amorphous gallium-zinc oxide (1:5 Ga:Zn), O atom (bonded to 1 Ga and 2 Zn; to 1 Ga and 3 Zn without the defect; 3.53 Å from the defect) at an O vacancy (charge 0; the missing O was bonded to 4 Zn; nearest metals Zn at 1.5 Å, Zn at 1.7 Å, Zn at 2.4 Å, Zn at 2.9 Å and Zn at 3.0 Å) / HSE06 on r²SCAN geometries (remark: such values missed their lab check; a learned potential made the glass; includes a lasting rearrangement of the glass) / quadrupole coupling C_Q of ¹⁷O 4.83 MHz
amorphous indium-gallium oxide (3:1 In:Ga), O atom (bonded to 3 In at 2.13 to 2.22 Å), undefected host, quenched structure no. 8 / r²SCAN with semicore states (remark: such values missed their lab check; a learned potential made the glass) / quadrupole coupling C_Q of ¹⁷O 3.02 MHz
In-Ga-Zn oxide (amorphous, 1:2:1 metal atomic ratio), O atom (bonded to 1 In and 2 Ga at 1.85 to 2.18 Å), undefected host, quenched structure no. 6 / r²SCAN with semicore states (remark: such values missed their lab check; a learned potential made the glass) / quadrupole coupling C_Q of ¹⁷O 5.63 MHz
amorphous indium-zinc oxide (1:3 In:Zn), O atom (of a hydroxyl; neighbours Zn at 2.04 Å (which has 4 O), Zn at 2.14 Å (5 O), In at 2.21 Å (6 O); H at 1.015 Å; 1.01 Å from the defect) at interstitial H (charge -1; as a hydroxyl; nearest metals Zn at 2.3 Å, Zn at 2.5 Å, Zn at 2.7 Å, In at 2.7 Å and In at 2.7 Å) / HSE06 on r²SCAN geometries (remark: such values missed their lab check; a learned potential made the glass; it may ionize in a larger cell; metals trap two of the electrons, and in HSE06 such forms are almost never as stable as charge +1) / quadrupole coupling C_Q of ¹⁷O -2.94 MHz / field-gradient asymmetry η 0.52
amorphous indium-zinc oxide (1:2 In:Zn), O atom (bonded to 1 In and 2 Zn at 1.88 to 2.10 Å), undefected host, quenched structure no. 4 / LAK on r²SCAN geometries (remark: such values missed their lab check; a learned potential made the glass) / quadrupole coupling C_Q of ¹⁷O 2.65 MHz
amorphous In-Ga-Zn oxide (In:Ga:Zn = 2:1:1), O atom (bonded to 2 In and 2 Zn; 3.11 Å from the defect) at an O vacancy with one H 2.6 Å away (charge -1; as H on metal; the missing O was bonded to 2 In and 2 Zn; the metals nearest to the vacant site are Zn at 1.6 Å, In at 1.9 Å, In at 2.1 Å, Zn at 2.5 Å and Zn at 3.5 Å) / HSE06 on r²SCAN geometries (remark: such values missed their lab check; a learned potential made the glass; metals trap two of the electrons, and in HSE06 such forms are almost never as stable as charge +1) / quadrupole coupling C_Q of ¹⁷O -3.58 MHz
In-Ga-Zn oxide (amorphous, 3:2:1 metal atomic ratio), O atom (bonded to 1 In and 2 Ga; 3.09 Å from the defect) at an O vacancy holding one H (charge +1; as H on metal; the missing O was bonded to 2 In, 1 Ga and 1 Zn; nearest metals Ga at 1.8 Å, Zn at 2.1 Å, In at 2.2 Å, In at 2.5 Å and In at 3.4 Å) / HSE06 on r²SCAN geometries (remark: such values missed their lab check; a learned potential made the glass) / quadrupole coupling C_Q of ¹⁷O 4.29 MHz
a-InGaZnO4 cooled at a rate of 3 × 10¹² K/s, O atom (bonded to 2 In and 1 Zn; 2.71 Å from the defect) at an O vacancy holding one H (charge -1; as H on metal; the missing O was bonded to 2 Ga and 2 Zn; nearest metals Ga at 1.6 Å, Zn at 1.7 Å, Zn at 2.0 Å, Ga at 2.5 Å and Zn at 3.4 Å) / HSE06 on r²SCAN geometries (remark: such values missed their lab check; a learned potential made the glass; it may ionize in a larger cell; metals trap two of the electrons, and in HSE06 such forms are almost never as stable as charge +1; the sign means little, as η is near 1) / quadrupole coupling C_Q of ¹⁷O 4.96 MHz